DFT results

| formula | case | theory | remark | result |
|---|---|---|---|---|
| vacuum-separated HfO$_2$ (110) slab containing 4 cation planes and constructed from the nonpolar orthorhombic structure (space group Pbcn) | H$_2$O adsorbed on both surfaces at 3 per 39 Å² each, indexed to lattice parameters 4.9, 5.7 and 5.2 Å | PBEsol on r2SCAN+rVV10 geometries | not checked against measurements; some molecules are loosely bound and turn easily; sensitive to the arrangement of H | absolute value of the vacuum-level discontinuity across the film 0.01 eV |
| free-standing ZrO$_2$ slab (parent phase: monoclinic P21/c, orientation: (100), cation layers: 6) | adsorbate density 1 NH$_3$/28 Å² on each face | HSE06 on r2SCAN+rVV10 geometries | not checked against measurements; sensitive to the arrangement of H | absolute value of the vacuum-level discontinuity across the film 0.00 eV; ionization potential change ΔI compared with the bare slab (bulk valence band top to vacuum level, both faces averaged) -1.96 eV |
| free-standing Hf$_{0.5}$Zr$_{0.5}$O$_2$ slab (parent phase: monoclinic P21/c, orientation: (001), cation layers: 8) | alternating Hf and Zr planes, 2 H$_2$O adsorbed per 27 Å² cell on each surface | PBEsol on r2SCAN+rVV10 geometries | not checked against measurements; sensitive to the arrangement of H | absolute value of the vacuum-level discontinuity across the film 0.29 eV |